Computed values

Meep, on r2SCAN with the gap of HSE06 run on MgHf₂RhPd₂Sb₃ (P3m1) finished: 365 nm extinction ratio as a wire-grid polarizer = 47.4 dB, optical transmission through the wire-grid polarizer (WGP) at 365 nm = 61 %
Meep, on r2SCAN+U with the gap of HSE06 run on TiOS (P213) finished: 365 nm extinction ratio as a wire-grid polarizer = 21.1 dB, optical transmission through the wire-grid polarizer (WGP) at 365 nm = 64 %
Meep, on PBEsol run on HfTaGeAs3 (Pmm2), gap: HSE06, wavelength: 365, period: 100, width: 30, height: 150 finished: 365 nm extinction ratio as a wire-grid polarizer = 42.3 dB, optical transmission through the wire-grid polarizer (WGP) at 365 nm = 62 %
Meep, on r2SCAN+U with the gap of HSE06 run on CaCu2O4 (I41/a) finished: 365 nm extinction ratio as a wire-grid polarizer = 19.9 dB, optical transmission through the wire-grid polarizer (WGP) at 365 nm = 71 %